Formula	Case	Method	Remark	Diagonal component of the surface stress tensor along the 7.11 Å cell edge (tension positive) [N/m]	Surface stress ⊥ 7.11 Å cell edge (+ tensile, − compressive) [N/m]	Magnitude of the shear component of the surface stress along the 7.11 Å axis [N/m]
free-standing HfO$_{2}$ slab (parent phase: polar orthorhombic Pca21, orientation: (111), cation layers: 5)	P along c, adsorption of 1 OH⁻ on the P+ surface and 1 H⁺ on the P− surface per 45 Å²	r2SCAN+rVV10	not checked against measurements	5.52	2.99	0.07